First-principles data

K7O2ICl2 [#139]
functional: r²SCAN+rVV10
computed direct gap Eg^dir: 1.21 eV
computed E_gap with SO coupling: 1.20 eV

La3NiAl2O9 [#164]
functional: r²SCAN+U
ħω_p: 1.12 eV
square root of the mean-square Fermi velocity: 2.28 ×10⁵ m/s
ρλ: 92.0 ×10⁻¹⁶ Ω m²
ħω_p,min: 0.41 eV
maximum plasma energy ħω_p: 1.34 eV
electrical resistivity times electron mean free path (ρ·λ) for transport along the best axis: 64.8 ×10⁻¹⁶ Ω m²

Pd4CuIn [#12]
functional: r2SCAN meta-GGA
reflectivity at 450 nm: 52 %
reflectivity at 550 nm: 58 %
reflectivity at 633 nm: 61 %
reflectivity at 650 nm: 62 %

Ta3Mo2 [#166]
functional: r2SCAN meta-GGA
DOS at the Fermi level (SOC included): 0.73 per eV per atom

FeRh2Cu [#225]
functional: r2SCAN meta-GGA
net spin moment: 0.0 μB per atom

La2RhIn6Sn2 [#123]
functional: r2SCAN meta-GGA
average atomic basin volume of lanthanum from Bader analysis: 23.1 Å^3
average atomic basin volume of rhodium from Bader analysis: 22.0 Å^3
average atomic basin volume of indium from Bader analysis: 25.0 Å^3
average atomic basin volume of tin from Bader analysis: 30.6 Å^3

Hf2C [#164]
functional: r2SCAN meta-GGA
ε2^inter(3 eV): 11
ε2^inter(5 eV): 7.0

Y2Ni4SbAs3 [#115]
functional: r2SCAN meta-GGA
computed band gap: 0.0 eV

BaMgSnTe3 [#11]
functional: r²SCAN+rVV10
E_form: -1.1 eV/atom

CuSnSb2 [I-42d]
functional: r²SCAN+rVV10
barycentre of the filled part of the Sb 5s band referenced to the Fermi energy: -9.24 eV
antimony 5p occupation number per atom: 3.5
barycentre of the filled part of the Sb 5p band referenced to the Fermi energy: -2.65 eV

RbAuPuS3 [#63]
functional: r²SCAN+rVV10 shifted to the HSE06 gap
refractive index in the long-wavelength limit: 2.71
electronic dielectric constant: 7.37
n at 589 nm: 2.49
double refraction at long wavelengths: 0.728
birefringence at 589 nm: 0.231
direct-transition absorption onset at α = 1 × 10⁴ cm⁻¹: 1.52 eV

Nb4Fe2N [Fd-3m]
functional: r2SCAN meta-GGA
niobium 4d occupation number per atom: 4.1
barycentre of the filled part of the Nb 4d band referenced to the Fermi energy: -2.37 eV
iron 3d occupation number per atom: 6.7
barycentre of the filled part of the Fe 3d band referenced to the Fermi energy: -2.61 eV
nitrogen 2p occupation number per atom: 4.0
barycentre of the filled part of the N 2p band referenced to the Fermi energy: -5.77 eV